compound & method & remark & result \\
\hline
interface between amorphous Hf₀.₅La₀.₅O₁.₅N₀.₁₇ and 4H-SiC & r²SCAN with hybrid band edges & a learned potential made the glass & hole barrier 1.357 eV \\
In2Se3-tet on GeI2 & r²SCAN+rVV10 with HSE06 band edges & - & electron barrier from the lower sheet into the upper -0.392 eV \\